With HSE06 hybrid DFT, we obtain for CaPoF6 (Fm-3m) a theoretical smallest direct gap of 6.80 eV, a crystal density of 3.54 g/cm^3 and a formation energy with respect to competing phases of -13 meV per atom.